Computed values

According to ωB97X-D3(BJ), gaseous BCl2(hfac)⁻ (doublet, anion of: dichloro(hexafluoroacetylacetonato)borane) has a highest Hirshfeld spin population on one Cl atom of 0.01 and a Hirshfeld spin population on the hexafluoroacetylacetonato ligand of 0.97.